First-principles data

He + Tc system (two neutral atoms in free space), collision treated classically, repulsive wall only, lowest state found, as a function of relative translational energy; scalar-relativistic r2SCAN (remark: not checked against measurements); diffusion cross section at 100 eV 1.56 Å²; diffusion cross section at 300 eV 0.802 Å²; diffusion cross section at 1000 eV 0.328 Å²; diffusion cross section at 3000 eV 0.115 Å²